BCl$_3$/fluorinated rutile-GeO$_2$(110) (F_t 5.6 nm⁻², F_br 5.6 nm⁻²), molecular adsorbate, areal density 0.93 nm⁻² | r2SCAN+rVV10 (remark: at best metastable, as a reacted form is lower in r2SCAN+rVV10) | shortest nonbonded distance from adsorbate B to surface F: 2.84 Å | largest change in B-Cl bond length on adsorption: 0.005 Å